Simulation summary

[r²SCAN] W-substituted Σ5 (310)[001] STGB (Ru site) of CsCl-type RuAl, 1.18 solute atoms per nm²: d_min(W-Ru) = 2.48 Å, d_min(W-Al) = 2.57 Å, QTAIM (Bader) atomic charge of the W solute = 0.13 e, grain boundary expansion relative to the clean boundary, measured along the boundary normal = 0.05 Å